When a C atom (in C3H8ClOSi; bonded to 2 H and 2 C) of the adsorbed product of the step O-Si(nPr)Cl2* + H2O → O-Si(nPr)Cl(OH)* + HCl (earlier: Si(nPr)Cl3 binds at O-H and loses Cl as HCl) on α-cristobalite SiO₂(101) slab with single (Q3) silanols at a coverage of 4.9 nm⁻² (coverage = 0.61/nm2) is calculated with r2SCAN+rVV10 (remark: the product may have lower forms), the C–H bond length is 1.09 Å, the min. C-C bond distance is 1.52 Å, the maximum C–C bond length is 1.54 Å and the height above the topmost non-hydrogen atom of the adsorbate-free surface is 1.7 Å.

We ran r2SCAN+rVV10 on a C atom (bonded to 3 H and C; one of 3 alike) of intact adsorbed tBuOH on amorphous Al₂O₃ surface with OH at an areal density of 7.2 nm⁻² (coverage = 0.90/nm2) (remark: one small patch, and a learned potential made the glass; the surface is metastable, as it has a lower form) and found that its C–H bond length is 1.09 Å, its d_C-C is 1.52 Å and its height above the topmost non-hydrogen atom of the adsorbate-free surface is 0.9 Å.

When a C atom (bonded to H, O and 2 C) of intact adsorbed AlMe2(OiPr) on amorphous HfO₂ surface with OH at an areal density of 6.7 nm⁻² (coverage = 0.84/nm2) is calculated with r2SCAN+rVV10 (remark: one small patch, and a learned potential made the glass), the C–H bond length is 1.09 Å, the C–O bond length is 1.43 Å, the d_C-C is 1.52 Å and the height above the topmost non-hydrogen atom of the adsorbate-free surface is -0.6 Å.

When a C atom (bonded to H, 2 C and Ru; C-C 1.41 Å, C-Ru 2.25 Å; one of 6 alike) of intact adsorbed (benzene)(1,3-cyclohexadiene)ruthenium on Ru(0001), with a quarter layer of O in hcp hollows (2×2) (coverage 0.99 per nm²) is calculated with r2SCAN+rVV10, the C–H bond length is 1.08 Å and the height above the topmost non-hydrogen atom of the adsorbate-free surface is 3.9 Å.